First-principles data

r2SCAN+rVV10 shifted to the HSE06 gap run on monoclinic AgSbCl4 (C2/c) finished: n∞ = 2.15, high-frequency dielectric constant ε∞ = 4.60, n(589 nm) = 2.25, zero-frequency electronic birefringence Δn(0) = 0.279, Δn at 589 nm = 0.378, V-number = 13
r2SCAN+rVV10 shifted to the HSE06 gap run on monoclinic Li3Pm2YTe6 (C2/m) finished: n∞ = 2.78, high-frequency dielectric constant ε∞ = 7.73, n(589 nm) = 3.21, zero-frequency electronic birefringence Δn(0) = 0.120, Δn at 589 nm = 0.237, lowest photon energy with direct absorption coefficient α_dir ≥ 1 μm⁻¹ = 2.68 eV
r2SCAN+rVV10 shifted to the HSE06 gap run on monoclinic CsAuTe3 (C2/c) finished: n∞ = 3.24, high-frequency dielectric constant ε∞ = 10.5, n(589 nm) = 3.48, zero-frequency electronic birefringence Δn(0) = 1.241, Δn at 589 nm = 0.351, lowest photon energy with direct absorption coefficient α_dir ≥ 1 μm⁻¹ = 1.41 eV
r2SCAN+rVV10 shifted to the HSE06 gap run on LiMnO4·3H2O (P63mc) finished: n∞ = 1.96, high-frequency dielectric constant ε∞ = 3.83, n(589 nm) = 2.08, zero-frequency electronic birefringence Δn(0) = 0.031, Δn at 589 nm = 0.025, V-number = 9.2
r2SCAN+rVV10 shifted to the HSE06 gap run on orthorhombic ordered Ba0.75Ca0.25Se (Cmmm) finished: n∞ = 2.21, high-frequency dielectric constant ε∞ = 4.91, n(589 nm) = 2.35, zero-frequency electronic birefringence Δn(0) = 0.003, Δn at 589 nm = 0.006, V-number = 11
r2SCAN shifted to the HSE06 gap run on trigonal Sr3Al3Ge2SbO14 (P321) finished: n∞ = 1.72, high-frequency dielectric constant ε∞ = 2.96, n(589 nm) = 1.74, zero-frequency electronic birefringence Δn(0) = 0.018, Δn at 589 nm = 0.019, V-number = 57
r2SCAN+rVV10 shifted to the HSE06 gap run on monoclinic C3H7O5P (P2_1/c) finished: n∞ = 1.57, high-frequency dielectric constant ε∞ = 2.46, n(589 nm) = 1.58, zero-frequency electronic birefringence Δn(0) = 0.067, Δn at 589 nm = 0.070, V-number = 74
r2SCAN+U shifted to the HSE06 gap run on cubic Rb2FeNpO6 (Fm-3m) finished: n∞ = 2.31, high-frequency dielectric constant ε∞ = 5.32, n(589 nm) = 2.46, lowest photon energy with direct absorption coefficient α_dir ≥ 1 μm⁻¹ = 3.08 eV, calculated E_onset − Eg = 0.66 eV, lowest photon energy with direct absorption coefficient α_dir ≥ 10 μm⁻¹ = 3.49 eV